According to HSE06 on r2SCAN geometries, an In atom (bonded to 5 O; 2.64 Å from the defect) at an O vacancy holding one H (charge +1; as H on metal; the missing O was bonded to 2 In and 2 Zn; nearest metals Zn at 1.8 Å, Zn at 1.8 Å, In at 2.6 Å, In at 2.7 Å and Ga at 2.8 Å) in a-InGaZnO$_4$ (cooling rate 270 K/ps) (remark: such values missed their lab check, which had only other elements; a learned potential made the glass) has a ¹¹⁵In NMR quadrupolar coupling parameter C_Q of 309 MHz.